Simulation summary

CaF2(111) surface, ligand transfer F* + HBr → Br* + HF, which hands Br to a top Ca atom (originally bonded to 7 F), 1.52 nm² cell / RPBE//r²SCAN+rVV10 (remark: not checked against measurements) / ΔE_r from isolated reactants to desorbed products: -0.01 eV / E(adsorbed products) − E(separated reactants): -0.10 eV / energy to desorb the gaseous product: 0.10 eV
elementary reaction Ta(CH3)3(NH)Cl2* + H* → Ta(CH3)2(NH)Cl2* + CH4* on ε-TaN(10-11) with N termination / optB88-vdW//rev-vdW-DF2 (remark: this method puts whole depositions too far uphill) / ΔE of reaction with adsorbates at infinite separation: -0.93 eV